Calculated properties

- CuAu-type NiPt: DFT (PBE) ⟨ρλ⟩ (orientational average) 4.994 10⁻¹⁶ Ω m², in-plane ρλ product 4.950 10⁻¹⁶ Ω m², ρλ along the c-axis 5.085 10⁻¹⁶ Ω m²